DFT results

DFT-r2SCAN predicts that a (010)-oriented Tl₄SiS₄ surface [Cc, monoclinic] has a surface energy of 0.2 J/m2.

Measurements on Al2SiO5 (P-1) find a shear modulus of 96.6 GPa (kyanite, 298 K). Measurements on Al2SiO5 (sillimanite, Pnma) find a Young's modulus of 235.9 GPa. DFT-r2SCAN predicts that kyanite (Al2SiO5) [P-1] has a shear modulus of 134 GPa and a Young's modulus of 327 GPa.

DFT-r2SCAN predicts that a (210)-oriented HoB₁₂ surface [Fm3̄m, cubic] has a surface energy of 3.1 J/m2.

r2SCAN+rVV10 predicts that MgAl₁₄O₁₈(NO₃)₂(OH)₆ [P1̄, triclinic] has a formation energy of -2.6 eV/atom.